First-principles data

When the loss of H⁺ from the neutral complex [MoCl(OH)3(H2O)2] to give [MoCl(OH)4(H2O)]⁻ in water is calculated with PBE0-D3(BJ)/SMD//B3LYP-D4 with no outer waters and a literature proton hydration energy (remark: the same calculation in ωB97M-V/SMD missed its lab check; the method's mean absolute error on like measurements is 4.1 log units), the pKa at 25 °C is 8.0.